First-principles data

Calculations on Ba6ZrSnO2 (barium zirconium tin oxide) (P4/mmm, tetragonal) with r2SCAN yield a D(E) averaged from about 0.2 eV below to about 0.2 eV above EF of 1.115 states/eV per atom.
Calculations on ZnGeSi2N4 (I-4, tetragonal) with optB88-vdW yield a D(E) averaged from about 0.2 eV below to about 0.2 eV above EF of 0.064 states/eV per atom.
Calculations on TiTaMoSi6 (P2) with LDA yield a D(E) averaged from about 0.2 eV below to about 0.2 eV above EF of 0.328 states/eV per atom.
Calculations on manganese monosulfide (P63/mmc, hexagonal) with PBEsol (remark: doubtful) yield a D(E) averaged from about 0.2 eV below to about 0.2 eV above EF of 0.298 states/eV per atom.
With PBE+D3(BJ), we obtain for TaMoS2Se2 (P-6m2, hexagonal) a D(E) averaged from about 0.2 eV below to about 0.2 eV above EF of 0.447 states/eV per atom.
Calculations on CoPt2NiSi4 (cobalt platinum nickel silicide) (Pm, monoclinic) (-3% uniaxial strain along [001]) with r2SCAN yield a D(E) averaged from about 0.2 eV below to about 0.2 eV above EF of 0.243 states/eV per atom.
With LDA, we obtain for gold a D(E) averaged from about 0.2 eV below to about 0.2 eV above EF of 0.281 states/eV per atom, a mean Fermi speed of 13.43 10⁵ m/s, a VRH shear modulus G of 26.53 GPa, a Hill Young's modulus EH of 76.12 GPa, an elastic constant C11 of 213.2 GPa and an elastic constant C12 of 184.1 GPa. Experiment gives it a shear modulus of 28.5 GPa (polycrystal, hard drawn), a Young's modulus of 79 GPa (annealed), a C11 of 192.9 GPa (fcc, single crystal, 298 K) and a C12 of 157 GPa (fcc).
With PBEsol, we obtain for cubic perovskite SrNbO3 (Pm-3m) a D(E) averaged from about 0.2 eV below to about 0.2 eV above EF of 0.245 states/eV per atom.
Calculations on intermetallic PdCd3 (Pm-3m, cubic) with r²SCAN+rVV10 yield a D(E) averaged from about 0.2 eV below to about 0.2 eV above EF of 0.293 states/eV per atom and a mean Fermi speed of 12.48 10⁵ m/s.
With LDA, we obtain for GeNiSi (F-43m) a D(E) averaged from about 0.2 eV below to about 0.2 eV above EF of 0.342 states/eV per atom and a mean Fermi speed of 7.792 10⁵ m/s.
Calculations on In2TeS (R-3m) with PBE yield a D(E) averaged from about 0.2 eV below to about 0.2 eV above EF of 0.518 states/eV per atom and a mean Fermi speed of 6.906 10⁵ m/s.
Calculations on FeCuZnAl (P4mm) (at 8 GPa) with PBE yield a D(E) averaged from about 0.2 eV below to about 0.2 eV above EF of 0.526 states/eV per atom, a mean Fermi speed of 3.641 10⁵ m/s, a spin polarisation in the vicinity of the Fermi level of -29.67 % and a maximum spin magnetic moment on a single atom of 2.024 μB.
With PBEsol, we obtain for intermetallic Fe7Co (Im-3m, cubic) a D(E) averaged from about 0.2 eV below to about 0.2 eV above EF of 0.771 states/eV per atom, a spin polarisation in the vicinity of the Fermi level of 28.85 % and a maximum spin magnetic moment on a single atom of 2.458 μB.
With PBEsol, we obtain for NiZnS2 (nickel zinc sulfide) (C2/m, monoclinic) (remark: doubtful) a D(E) averaged from about 0.2 eV below to about 0.2 eV above EF of 0.166 states/eV per atom.
With r2SCAN, we obtain for intermetallic CoFe (Pm-3m, cubic) a D(E) averaged from about 0.2 eV below to about 0.2 eV above EF of 0.324 states/eV per atom, a mean Fermi speed of 6.941 10⁵ m/s, a spin polarisation in the vicinity of the Fermi level of -20.17 % and a maximum spin magnetic moment on a single atom of 3.096 μB. Experiment gives it an ordered moment of 3 μB (B2, for Fe, ordered alloy, approximate value, polarised neutron diffraction).
Calculations on ordered ReSe0.5Te1.5 (P3m1, trigonal) with PBEsol yield a D(E) averaged from about 0.2 eV below to about 0.2 eV above EF of 0.907 states/eV per atom, a spin polarisation in the vicinity of the Fermi level of 15.72 % and a maximum spin magnetic moment on a single atom of 0.542 μB.
With r²SCAN+D3(BJ)-ATM, we obtain for silver aluminium telluride (Amm2, orthorhombic) a D(E) averaged from about 0.2 eV below to about 0.2 eV above EF of 0.209 states/eV per atom and a mean Fermi speed of 9.890 10⁵ m/s.
With LDA, we obtain for PtPd3Ni2Si3 (platinum palladium nickel silicide) (Amm2, orthorhombic) a D(E) averaged from about 0.2 eV below to about 0.2 eV above EF of 0.217 states/eV per atom.
Calculations on intermetallic LaRu3Pb2 (P6/mmm, hexagonal) (at 3 GPa) with PBEsol yield a D(E) averaged from about 0.2 eV below to about 0.2 eV above EF of 1.127 states/eV per atom, a spin polarisation in the vicinity of the Fermi level of -11.73 % and a maximum spin magnetic moment on a single atom of 0.188 μB.
Calculations on rutile niobium dioxide with r2SCAN yield a D(E) averaged from about 0.2 eV below to about 0.2 eV above EF of 0.455 states/eV per atom and an energy relative to the C2/m phase of 3.83 meV per atom.
With LDA, we obtain for ReVS2Se2 (P-6m2, hexagonal) a D(E) averaged from about 0.2 eV below to about 0.2 eV above EF of 0.839 states/eV per atom, a spin polarisation in the vicinity of the Fermi level of -10.46 % and a maximum spin magnetic moment on a single atom of 0.394 μB.
With PW91, we obtain for a two-dimensional crystal of ReMoS4 (rhenium molybdenum sulfide) a D(E) averaged from about 0.2 eV below to about 0.2 eV above EF of 0.560 states/eV per atom.
With PBEsol, we obtain for intermetallic LaPdInGa (Cmmm, orthorhombic) a D(E) averaged from about 0.2 eV below to about 0.2 eV above EF of 0.679 states/eV per atom.
Calculations on PdPtGeSi (P21/m, monoclinic) (+0.5% biaxial strain in the (100) plane) with TPSS yield a D(E) averaged from about 0.2 eV below to about 0.2 eV above EF of 0.275 states/eV per atom, a strain-induced change in total energy of 0.534 meV per atom and an average in-plane normal stress (+ tensile, − compressive) of 1.134 GPa.
Calculations on CoAu3AgCd3 (P4mm) (-0.8% uniaxial strain along [001]) with PBEsol yield a D(E) averaged from about 0.2 eV below to about 0.2 eV above EF of 0.561 states/eV per atom, a spin polarisation in the vicinity of the Fermi level of -49.12 % and a maximum spin magnetic moment on a single atom of 1.520 μB.
With AM05, we obtain for GaIn2NAs2 (P3m1, trigonal) a D(E) averaged from about 0.2 eV below to about 0.2 eV above EF of 0.113 states/eV per atom.
Calculations on a two-dimensional crystal of tin ditelluride with PBEsol yield a D(E) averaged from about 0.2 eV below to about 0.2 eV above EF of 0.513 states/eV per atom.
Calculations on B3 hafnium mononitride with r2SCAN yield a D(E) averaged from about 0.2 eV below to about 0.2 eV above EF of 0.292 states/eV per atom.
Calculations on TiTaC2 (titanium tantalum carbide) (R-3m, rhombohedral) with LDA (VWN) yield a D(E) averaged from about 0.2 eV below to about 0.2 eV above EF of 0.308 states/eV per atom and a mean Fermi speed of 6.524 10⁵ m/s.
With PBEsol, we obtain for Ta2HfC3 (tantalum hafnium carbide) (I4/mmm, tetragonal) a D(E) averaged from about 0.2 eV below to about 0.2 eV above EF of 0.286 states/eV per atom, a VRH shear modulus G of 223.7 GPa, a Hill Young's modulus EH of 542.6 GPa, an elastic constant C11 of 590.2 GPa, an elastic constant C12 of 232.5 GPa and an elastic constant C13 of 118.8 GPa.
With rev-vdW-DF2, we obtain for VWS2Se2 (P3m1, trigonal) (+1.2% biaxial strain in the (0001) plane) a D(E) averaged from about 0.2 eV below to about 0.2 eV above EF of 0.327 states/eV per atom, a spin polarisation in the vicinity of the Fermi level of -47.25 %, a maximum spin magnetic moment on a single atom of 0.730 μB, a strain-induced change in total energy of 3.659 meV per atom and an average in-plane normal stress (+ tensile, − compressive) of 2.628 GPa.
With PBE, we obtain for intermetallic Fe2Co3Ni2 (I4mm, tetragonal) (+2.4% uniaxial strain along [110]) a D(E) averaged from about 0.2 eV below to about 0.2 eV above EF of 0.983 states/eV per atom, a spin polarisation in the vicinity of the Fermi level of -60.93 %, a maximum spin magnetic moment on a single atom of 2.547 μB, a strain-induced change in total energy of 1.796 meV per atom and a uniaxial normal stress (compression negative) of 2.157 GPa.